DFT results

Formula; Symmetry; System; Functional; Remark; Result
Ta4C5; I4/m; +2% (001) biaxial strain, out-of-plane dimension fixed; DFT-PBE; -; "near-Fermi-level density of states (DOS, window half-width ≈ 0.2 eV) 0.360 states/eV per atom; strain-induced change in total energy 15.81 meV atom⁻¹; average in-plane stress (tensile positive) 9.728 GPa"
SnAuAg2; P3m1; -; SCAN; doubtful; near-Fermi-level density of states (DOS, window half-width ≈ 0.2 eV) 0.292 states/eV per atom
ε-TiH2; -; -; DFT-PBEsol; -; "near-Fermi-level density of states (DOS, window half-width ≈ 0.2 eV) 0.380 states/eV per atom; avg. Fermi velocity v_F 2.496 10⁵ m/s; G_Hill 25.63 GPa; Young's modulus (Voigt–Reuss–Hill average) 72.76 GPa; C11 235.2 GPa; C12 111.1 GPa"
Nb2Zr2HfN5; Immm; -; DFT-PBEsol; -; near-Fermi-level density of states (DOS, window half-width ≈ 0.2 eV) 0.391 states/eV per atom